First-principles data

[r2SCAN] As2 La1 P1 (#6): occupation n_5d per La atom = 2.0, occupation n_4f per La atom = 0.2, normalized first moment of the occupied La 4f projected density of states about E_F = -1.33 eV, occupation n_4s per As atom = 1.7, normalized first moment of the occupied As 4s projected density of states about E_F = -10.78 eV, occupation n_4p per As atom = 3.3